Compound & Symmetry & Theory & Remark & Energy of mixing from Mg2HfIn and Mg2ZrIn in the P4/mmm structure [meV/atom] \\
\hline
Mg6Hf2ZrIn3 & C2/m & DFT-LDA & doubtful: it includes the strain energy of another functional's geometry & 0.049 \\